{"formula": "beryllium sulfide", "sg": "P42/mnm, no. 136", "xc": "BEEF-vdW", "computed lowest direct band-gap energy E_dir [eV]": 4.176}